{"formula": "C2 Hf1 Si1 Zr3", "sg": "Cmcm", "xc": "DFT (r2SCAN)", "mean interatomic distance between hafnium and its 2 nearest neighbouring atoms [Å]": 2.290}